Calculated properties

When Si2C3 (No. 119) (-1.2% uniaxial strain along [001]) is calculated with LAK, the calculated direct gap Eg,dir is 2.283 eV.
We ran PBEsol on SnGeSiN4 (Pm) and found that its calculated direct gap Eg,dir is 1.694 eV.
We ran PBE0@PBE on NbAsO5 (No. 129) and found that its calculated direct gap Eg,dir is 6.001 eV.
When GeC7 (No. 215) (-1% biaxial strain in the (001) plane) is calculated with r2SCAN, the calculated direct gap Eg,dir is 2.616 eV.
When BaPbO3 (Pm-3m) (on the lattice of BaMoO3) is calculated with HSE06, the calculated direct gap Eg,dir is 2.475 eV.
We ran PBE on vacancy-ordered double perovskite Cs2GeCl6 (on the lattice of Cs2SnCl6) and found that its calculated direct gap Eg,dir is 2.256 eV.
We ran PBEsol on TiZrBa2O6 (No. 123) (+0.8% uniaxial strain along [001]) and found that its calculated direct gap Eg,dir is 2.003 eV.
When SbTeI (No. 14) is calculated with PBE+D3(BJ), the calculated direct gap Eg,dir is 0.845 eV.
When GaAs (F-43m) is measured, the band gap is 1.43 eV (sphalerite, at Γ). We ran HSEsol on GaAs and found that its calculated direct gap Eg,dir is 1.324 eV.
Measurements on unstrained SiC (3C, F-43m) find a smallest direct gap of 5.8 eV (X5v-X1c critical point transition, assigned with band calculation, reflectivity). When 14H-SiC (-0.75% biaxial strain in the (10-10) plane) is calculated with PBE0@PBE, the calculated direct gap Eg,dir is 4.597 eV.
We ran GW (G₀W₀@PBE) on AlInO3 (No. 194) and found that its calculated direct gap Eg,dir is 4.460 eV.
When In0.4Ga0.6P (alloy, F-43m) is measured, the band gap is 1.85 eV (approximate, 30-35 nm film made by In ion implantation into GaP(111) and annealing). We ran r2SCAN0 on ordered In0.4Ga0.6P (No. 160) and found that its calculated direct gap Eg,dir is 2.573 eV.